Simulation summary

[GAM] orthorhombic BaLuAgSe3 [Cmcm, No. 63]: directional harmonic mean hole mass ⟨1/mh*⟩⁻¹ = 0.448 m_0
[PBEsol+U] tetragonal Zn2SnSe4 [I-42m, No. 121]: directional harmonic mean hole mass ⟨1/mh*⟩⁻¹ = 0.338 m_0